YRuIrSi₂ (space group I4̄m2, tetragonal) was studied in optB88-vdW, where its density of states within about 0.2 eV of the Fermi level equals 0.318 states/eV per atom. Be2SrAs2 (space group P-3m1) was studied in PET-MAD-S 1.6 (machine-learned potential), where its formation energy equals -0.73 eV/atom. K₂LaBiTe₄ (space group P2/m, monoclinic) was studied in WC, where its formation energy equals -1.01 eV/atom. Within PET-OMat-S (machine-learned potential), Mo2Sn3Ge (space group Fmm2) is found to have a lowest optical phonon at the zone centre (negative if imaginary) of 105.8 cm⁻¹. Experimentally, unstrained HfO2 (phase not stated) has a thermal conductivity of 1.1 W/(m K) (298 K). ferroelectric orthorhombic HfO₂ (ε_[100] = +0.5%, uniaxial) was studied in PET-OMAD-S (machine-learned potential), where its mean lattice thermal conductivity at 300 K equals 10.27 W/(m K) and its mean lattice thermal conductivity at 300 K with a single isotope of each element equals 10.30 W/(m K). Within HSE06, In₂Ga₄AsN₃Sb₂ (space group P1, triclinic) (remark: doubtful: it includes the strain energy of another functional's geometry) is found to have a formation energy of -0.03 eV/atom. Cs2PtH2 (space group I4/mmm) was studied in r2SCAN, where its static dielectric constant equals 9.4. Within HSE06, KTlS (space group P3m1, trigonal) is found to have an elastic constant C13 of 9.05 GPa, an elastic constant C33 of 24.27 GPa, an elastic constant C44 of 6.50 GPa, a Poisson's ratio (Hill average) of 0.285, a longitudinal speed of sound in a polycrystal of 2.287 km/s and a transverse speed of sound in a polycrystal of 1.254 km/s. Within LDA, Pb₅Se₄Te (space group R3m, rhombohedral) is found to have a calculated band gap of 1.01 eV. TiSiC₂ (space group P4̄m2, tetragonal) was studied in PBEsol, where its volume equals 11.6 Å³/atom. HfRuVN₃ (space group Imm2, orthorhombic) was studied in TM (remark: doubtful: a missing or small moment may come from starting with too little spin, or none), where its density of states within about 0.2 eV of the Fermi level equals 0.484 states/eV per atom. Ga₄PAs₂Sb (space group I4̄, tetragonal) (ε_[110] = -3%, uniaxial) was studied in HSE06, where its lowest optical phonon at the zone centre (negative if imaginary) equals 77.72 cm⁻¹. MgZnO₂ (space group I4₁/amd, tetragonal) was studied in PBEsol, where its shear modulus (Hill average) equals 94.21 GPa, its Young's modulus (Hill average) equals 239.4 GPa, its elastic constant C11 equals 275.6 GPa, its elastic constant C12 equals 119.4 GPa and its elastic constant C13 equals 128.0 GPa. Mo₃S₃Se₂Te (space group P3m1, trigonal) was studied in rVV10, where its formation energy equals -0.68 eV/atom. Ga₇P₂N₄Sb (space group R3m, rhombohedral) was studied in PBEsol, where its volume equals 15.7 Å³/atom. PbO (space group Imm2, orthorhombic) ((001)-plane biaxial strain: +1.6%) was studied in TPSS, where its energy relative to the unstrained cell equals 2.232 meV/atom and its mean in-plane stress, positive in tension equals 1.082 GPa.